{"compound": "wurtzite SiGe", "space_group": "P63mc", "method": "PET-OMat-S (machine-learned potential)", "volume [Å³/atom]": 22}